First-principles data

diamond cubic Si (space group Fd-3m), Ti on Si's site by r²SCAN → r_min(Ti–Si), charge state q = 0 2.46 Å, displacement of Ti from the lattice site in charge state 0 0.23 Å